Calculations on Cd₃GeI₈ (R-3m, No. 166) (+0.5% biaxial strain parallel to (0001)) with r2SCAN+rVV10 yield a lowest Γ-point phonon frequency excluding acoustic modes (imaginary reported as negative) of 37.74 1/cm.
With DFT-PBEsol, we obtain for InGe2Te3 (P-3m1) a lowest Γ-point phonon frequency excluding acoustic modes (imaginary reported as negative) of 52.15 1/cm, a phonon-limited in-plane resistivity ρab at room temperature of 54.71 μΩ cm, a phonon-induced electrical resistivity in the c direction at room temperature of 46.38 μΩ cm, an EPC constant λ of 0.807 and an electron mean free path λ (300 K) of 4.263 nm.